Formula  Space group  Case  Functional  Remark  Result
prereaction complex for gas-phase formation of Rh(CH₂CHCH₂)(SiH₂Cl)Cl(CO) from Rh(CH₂CHCH₂)(CO) and SiH₂Cl₂ by oxidative addition (OA)  -  singlet spin state  r2SCAN-D4//ωB97X-D3(BJ)  not checked against measurements  298 K enthalpy referenced to the isolated reactants -155.8 kJ/mol
polar orthorhombic (Pca21) HfO2 with Sr on 3.12% of the cation sites and Mo on 3.12% of the cation sites  -  stress-free, one quasi-random Hf30SrMoO64 cell, single domain, axis 1 the long one and 3 along the polarization as counted from fluorite  r2SCAN meta-GGA  not checked against measurements  elastic tensor component C11 311 GPa; elastic tensor component C22 388 GPa; elastic tensor component C33 380 GPa; elastic tensor component C23 125 GPa; elastic tensor component C13 88 GPa; elastic tensor component C12 118 GPa
gas-phase dissociation Zr(NMe2)3(OSiH3) → Zr(NMe2)2(OSiH3) + NMe2  -  -  B2GP-PLYP-D3(BJ)//ωB97X-D3(BJ)  not checked against measurements  bond dissociation energy at 0 K 3.89 eV
gas-phase oxidative addition of H₂O to Pt(CH₂CHCH₂)₂ to form PtH(CH₂CHCH₂)₂(OH)  -  -  ωB97M-V//ωB97X-D3(BJ)  this method missed its lab check on activation energies; part of the path wasn't followed, so the barrier may be higher  Δ‡H at 298 K (singlet PES, referenced to separated reactants) 200.9 kJ/mol
Si₂Cl₆(ads) → SiCl₂SiCl₃(ads) + Cl(ads) on TiSi₂(111) (C54 phase, Si termination, I precoverage 5.1 nm⁻²)  -  A = 1.36 nm²  optB88-vdW//rev-vdW-DF2  the same calculation in rev-vdW-DF2 missed its lab check on clean surfaces' barriers; the layer rearranges into a higher form than its reference, and a lower one may exist; only an estimate, as no saddle converged; it binds differently on the clean surface  transition-state energy relative to that on the clean surface, both referenced to the gas phase 1.81 eV
SiH₂CH₃ adsorbate on delta-Ni₂Si(100) indexed with b < a < c, Ni termination, precovered with Si at 13.4 nm⁻²  -  A = 1.05 nm²  rev-vdW-DF2  this method missed its lab check on clean surfaces; the surface itself rearranges  formation energy referenced to gas-phase CH₄, SiH₄ and H₂ -0.76 eV; E_ads − E_ads(clean surface), positive if weaker 0.98 eV
indium phosphide  -  complex of Sn at the In position and H at an interstitial site (Sn_{In}–Hᵢ), charge-state-specific ground-state geometry  r2SCAN meta-GGA  the pair may not be bound  E(2+/0) - E_VBM 0.49 eV; dε(+2/0)/dP, referenced to the VBM -25 meV/GPa; pressure coefficient of EC − ε(+2/0) 111 meV/GPa
amorphous gallium-zinc oxide (1:1 Ga:Zn)  -  interstitial H (charge -1)  r2SCAN meta-GGA  not checked against measurements; a learned potential made the glass; without the cell's charged background, about 0.2 eV higher per unit of positive charge; with the core hole its sign may differ; some sites aren't minima in HSE06; some sites include a lasting rearrangement of the glass; most sites probably have a lower form  initial-state O 1s core-electron binding energy shift (ΔCEBE) from the same atoms in the defect-free host, averaged over O within 4 Å of the defect, mean of 34 sites sampled -0.14 eV; initial-state O 1s binding energy shift (averaged over O atoms within 4 Å of the defect, relative to the same atoms in the defect-free structure, minimum of 34 sites) -0.29 eV; initial-state O 1s core-electron binding energy shift (ΔCEBE) from the same atoms in the defect-free host, averaged over O within 4 Å of the defect, maximum of 34 sites sampled 0.05 eV
ferroelectric orthorhombic hafnium oxide  -  Lu at the Hf position (Lu_{Hf}), charge 0, spin 1/2, about C1 symmetry, nucleus: Hf with 7 O at 2.09 to 2.22 Å, 2.12 Å from the atom with the most spin  r2SCAN on HSE06 geometries  a lower, rearranged state exists; the defect's images may have set the spin's place; the electron may be partly the host's own  net unpaired spin inside the atomic Voronoi polyhedron -0.008 electrons
hexagonal lanthanum oxide  -  complex of Hf at the La position and Zr at the La position (Hf_{La}–Zr_{La}), charge +1, spin 1/2, about Cs symmetry, nucleus: O with 1 Zr at 2.07 Å and 3 La at 2.40 to 2.44 Å, 2.07 Å from the atom with the most spin, mean of 2 alike  HSE06 hybrid DFT  this charge is never the stable one; the sign means little, as η is near 1  ¹⁷O quadrupolar coupling constant CQ -0.62 MHz; electric field gradient asymmetry parameter 0.93
the reaction SiH2Cl2* → SiHCl2* + H* on Ru/Si-terminated CsCl-type RuSi(110) precovered with 12.3 O per nm²  -  0.97 nm² cell  harmonic transition-state theory on rev-vdW-DF2  this method missed its lab check on clean surfaces' barriers; the surface itself rearranges; it may split as it lands; the layer has a lower arrangement that the search missed; the search may have missed a lower arrangement of the layer; may include a further rebuilding of the surface; no saddle, and the path may rise further  log10 of the forward rate coefficient in s⁻¹ at 200 °C 6.7; log10 of the forward rate coefficient in s⁻¹ at 300 °C 7.5; log10 of the forward rate coefficient in s⁻¹ at 400 °C 8.1
monoclinic ZrO2  P21/c  Ga on Zr's site next to Sc on Zr's site, charge -1, spin 1/2, about C1 symmetry, nucleus: Zr with 7 O at 2.05 to 2.27 Å, 3.68 Å from the atom with the most spin  PBEsol on HSE06 geometries  this charge is never the stable one; the isotropic part lacks core polarization  b(⁹¹Zr) (axial hf coupling, A∥ = a + 2b) -0.12 MHz
hydrogenated amorphous silicon carbide (SiC:H) with 42% H (modelled as Si40C44H60)  -  reaction Si-CH3 + H2S → Si-SH + CH4 of one molecule with one Si-CH3 bond, at one 1.89 Å bond picked for a low product, with the attacked Si bonded to 4 C, and the leaving C to 3 H and 1 Si at angles of 104°, 109° and 122° to the bond  PBE0-D3(BJ) on r2SCAN+rVV10 geometries  barely checked against measurements; the glass is a bond-switching model; probably about 0.2 eV too low, to judge by coupled cluster on molecules; the highest of 2 saddles  ΔE‡ (relative to the separated gas molecule and glass) 2.02 eV; activation barrier ΔE‡ referenced to the molecule's most stable precursor state at the bond 2.17 eV
manganese substituting for nickel at the Σ9 (221)[11̄0] symmetric tilt grain boundary in CsCl-type NiAl  -  1 solute atom per 0.74 nm²  RPBE  not checked against measurements  E_seg,min (from a substitutional site in bulk NiAl, negative if bound) -0.43 eV
bare Co(0001)  -  ordered monolayer of the phosphonic acid C12H11O3P (R-PO(OH)2 → RPO3H* + ½ H2, R = biphenyl-4-yl), 3.81 molecules per nm², 2 per cell  r2SCAN+rVV10 on rev-vdW-DF2 geometries  not checked against measurements  ΔE_rxn per molecule (vs uncoated surface + gas, negative if favourable) -2.42 eV; work function of the bare surface 5.12 eV
zinc-blende GaAs  F-43m  Mg on Ga's site next to N on As's site, charge -1, C3v symmetry, local vibrational mode: the highest of 3, 2-fold degenerate  HSE06 at r2SCAN's lattice  -  harmonic vibrational frequency (64-site supercell, single k-point) 497 1/cm